Calculated properties

formula; symmetry; theory; total magnetic moment per atom [Bohr magnetons per atom]
MgNb3O8; Cm; r²SCAN; 0.0
Cu2MoO4(SeO3); P21/c; r2SCAN+U+rVV10; 0.0
Zr₂(PO₄)₃; Pbcn, #60; r²SCAN; 0.1
NpPuO₆Br₂; C2/m, #12; r2SCAN+U; 0.0
GdYbAgS₃; C2/m, #12; r²SCAN; 0.0
NiAs-type nickel(II) selenide; -; r²SCAN; 0.0
MnSb₄SeS₆; C2/m, #12; r2SCAN+rVV10; 0.0
Ni₄IrPt₄; I4/mmm, #139; r²SCAN; 0.7
Ba5Ag3; P4/ncc; r²SCAN; 0.0
Ba₃Ta₂N₅F₂; I4/mmm, #139; r²SCAN; 0.0
Ba₃AcIr₂O₉; P6₃/mmc, #194; r²SCAN; 0.1
Tl₂CePuSe₄; P2/m, #10; r2SCAN+rVV10; 0.8